Formula; Symmetry; Case; Method; Remark; Result
AlGa2P3; P3m1, trigonal; ε_biax = +2.4% in the (0001) plane; r2SCAN; -; "strain energy per atom 14.39 meV atom⁻¹; ⟨σ∥⟩ (tension positive) 4.532 GPa"
C; -; sheet, +1% uniaxial strain in its plane, at right angles to a shortest lattice vector; PBE; -; "strain energy per atom 2.715 meV atom⁻¹; 2D uniaxial stress σ (positive in tension) 3.350 N/m"
antimony telluride; Pnma, orthorhombic; ε_biax = +2% in the (100) plane; LDA; -; "strain energy per atom 4.682 meV atom⁻¹; ⟨σ∥⟩ (tension positive) 1.150 GPa"
La2Ti2O7; Cmc21; +3% biaxial strain in the (001) plane; PBEsol; -; "strain energy per atom 15.56 meV atom⁻¹; ⟨σ∥⟩ (tension positive) 6.649 GPa"
tin dioxide; I4/m, tetragonal; -1.6% [001] uniaxial strain; PBE; -; "strain energy per atom 3.033 meV atom⁻¹; axial stress under uniaxial loading (tensile positive) -3.782 GPa"
CdZnSSe; P3m1; -3% biaxial strain in the (0001) plane; PBEsol; -; "strain energy per atom 14.46 meV atom⁻¹; ⟨σ∥⟩ (tension positive) -3.218 GPa"
ordered CoNiGe0.5Si1.5; Pm, monoclinic; ε_biax = +1.5% in the (001) plane; SevenNet-0 (machine-learned potential); -; "strain energy per atom 3.277 meV atom⁻¹; ⟨σ∥⟩ (tension positive) 2.798 GPa"
gamma-P3N5; Imm2; -1.2% biaxial strain in the (001) plane; PET-OMat-S+D3(BJ) (machine-learned potential); -; "strain energy per atom 4.731 meV atom⁻¹; ⟨σ∥⟩ (tension positive) -7.050 GPa"
rutile germanium dioxide; -; ε_biax = -0.8% in the (001) plane; PET-OMat-S+D3(BJ) (machine-learned potential); -; "strain energy per atom 1.353 meV atom⁻¹; ⟨σ∥⟩ (tension positive) -2.872 GPa"
Mn2FeCo; Pmm2; +1% uniaxial strain along [001]; MACE-MPA-0 (machine-learned potential); -; "strain energy per atom 0.913 meV atom⁻¹; axial stress under uniaxial loading (tensile positive) 2.747 GPa"
WVS2Te2; P3m1; +1.5% biaxial strain in the (0001) plane; PBE; doubtful: it includes the strain energy of another functional's geometry; strain energy per atom -10.26 meV atom⁻¹
ZnAgLuP2; P3m1, trigonal; [0001] axis strained by +2%, remaining dimensions unchanged; PBEsol; -; "strain energy per atom 3.201 meV atom⁻¹; axial stress under uniaxial loading (tensile positive) 2.893 GPa"
BaLi4N2; I4_1/amd, tetragonal; ε_biax = +1% in the (110) plane; PBE+D3(BJ); -; "strain energy per atom 0.865 meV atom⁻¹; ⟨σ∥⟩ (tension positive) 0.880 GPa"
ordered CoSi0.25Ge0.75; R3, rhombohedral; ε_biax = +3% in the (0001) plane; PBE; -; "strain energy per atom 21.02 meV atom⁻¹; ⟨σ∥⟩ (tension positive) 8.784 GPa"
ordered In0.25Ga0.25Al0.5N; P3m1, trigonal; ε_biax = -1% in the (0001) plane; PET-OMat-S+D3(BJ) (machine-learned potential); -; "strain energy per atom 2.843 meV atom⁻¹; ⟨σ∥⟩ (tension positive) -3.896 GPa"
ordered Ba0.5Ca0.5TiO3; P4/mmm, tetragonal; ε_biax = -0.8% in the (110) plane; rigid-ion Morse (force field); -; "strain energy per atom 1.741 meV atom⁻¹; ⟨σ∥⟩ (tension positive) -2.909 GPa"
Si3Ge2Sn; Imm2; +1% biaxial strain in the (001) plane, other dimensions held; PET-OMat-S (machine-learned potential); -; "strain energy per atom 2.136 meV atom⁻¹; ⟨σ∥⟩ (tension positive) 1.410 GPa"
PtNi5; Cmmm; -2% uniaxial strain along [001]; MACE-MPA-0 (machine-learned potential); -; "strain energy per atom 2.303 meV atom⁻¹; axial stress under uniaxial loading (tensile positive) -3.058 GPa"
ordered Ge0.25Si0.75O2; P3, trigonal; ε_biax = +2.4% in the (0001) plane; rigid-ion Morse (force field); doubtful; "strain energy per atom 8.246 meV atom⁻¹; ⟨σ∥⟩ (tension positive) 3.328 GPa"
ordered SrBiO2Br0.5Cl0.5; Amm2, orthorhombic; ε_biax = -0.75% in the (001) plane; PET-MAD-S 1.6 (machine-learned potential); -; "strain energy per atom 0.987 meV atom⁻¹; ⟨σ∥⟩ (tension positive) -1.005 GPa"
tetradymite-type Sb2SeTe2; -; ε_biax = +1.6% in the (0001) plane; PBE+D3(BJ); -; "strain energy per atom 3.590 meV atom⁻¹; ⟨σ∥⟩ (tension positive) 1.202 GPa"
Cu3In5; Pm; -0.5% biaxial strain in the (001) plane; PET-OMat-S (machine-learned potential); -; "strain energy per atom 0.183 meV atom⁻¹; ⟨σ∥⟩ (tension positive) -0.280 GPa"
21R-silicon carbide; R3m, rhombohedral; +0.75% [0001] uniaxial strain; non-SCC DFTB (tight binding); -; "strain energy per atom 0.863 meV atom⁻¹; axial stress under uniaxial loading (tensile positive) 3.425 GPa"
TiTa3Nb2C3; Cm; +2% biaxial strain in the (001) plane, other dimensions held; PET-OMat-S (machine-learned potential); -; "strain energy per atom 17.45 meV atom⁻¹; ⟨σ∥⟩ (tension positive) 9.513 GPa"
barium titanate; Amm2, orthorhombic; [010] axis strained by +3%, remaining dimensions unchanged; PBE; -; "strain energy per atom 6.656 meV atom⁻¹; axial stress under uniaxial loading (tensile positive) 5.322 GPa"
SnS2; Fd-3m; +2% uniaxial strain along [110], other dimensions held; PET-MAD-S 1.6 (machine-learned potential); -; "strain energy per atom 2.484 meV atom⁻¹; axial stress under uniaxial loading (tensile positive) 1.673 GPa"
ordered GaP0.5As0.5; Cm, monoclinic; [100] axis strained by +3%, remaining dimensions unchanged; PBEsol; -; "strain energy per atom 8.056 meV atom⁻¹; axial stress under uniaxial loading (tensile positive) 4.136 GPa"
AuPt; P-6m2, hexagonal; +1% [0001] uniaxial strain; EAM (force field); -; "strain energy per atom 0.844 meV atom⁻¹; axial stress under uniaxial loading (tensile positive) 1.681 GPa"
Zn3SSeTe; P3m1; -0.75% biaxial strain in the (0001) plane; PBE; -; "strain energy per atom 1.139 meV atom⁻¹; ⟨σ∥⟩ (tension positive) -0.861 GPa"
Si2CGe; P-4m2; +1% biaxial strain in the (001) plane; PET-OMat-S (machine-learned potential); -; "strain energy per atom 1.164 meV atom⁻¹; ⟨σ∥⟩ (tension positive) 1.152 GPa"
Cu; Fm-3m; +1% biaxial strain in the (001) plane; PET-OMAD-S (machine-learned potential); -; "strain energy per atom 0.820 meV atom⁻¹; ⟨σ∥⟩ (tension positive) 1.101 GPa"
ZnHg6SeTe6; R3m, rhombohedral; +2% [0001] uniaxial strain; Stillinger-Weber (force field); -; "strain energy per atom 2.078 meV atom⁻¹; axial stress under uniaxial loading (tensile positive) 1.052 GPa"